Calculated properties

We ran ωB97X-D3(BJ) on the transition state for the gas-phase ligand-exchange reaction VOCl$_3$ + Al(C$_2$H$_5$)$_3$ → VO(C$_2$H$_5$)Cl$_2$ + Al(C$_2$H$_5$)$_2$Cl (singlet path, step 1 of 2) and found that its magnitude of the imaginary frequency is 104 cm-1, its O-Al distance (additional bond between the two reactants) is 2.05 Å, its O-Al Mayer bond order (additional bond between the two reactants) is 0.32 and its total Hirshfeld charge on the first reactant's atoms is 0.14 e. We ran ωB97X-D3(BJ) on the transition state of the gas-phase ligand exchange Ni(dmap)2 + Si2H6 → NiH(dmap) + CH3N(CH3)CH2CH(CH3)OSiH2SiH3 (triplet path, step 1 of 2; dmap: 1-dimethylamino-2-propoxide) and found that its magnitude of the imaginary frequency is 111 cm-1, its Ni-Si distance (additional bond between the two reactants) is 2.99 Å, its Ni-Si Mayer bond order (additional bond between the two reactants) is 0.14, its total Hirshfeld charge on the first reactant's atoms is 0.13 e and its net spin population on the first reactant's atoms is 1.97.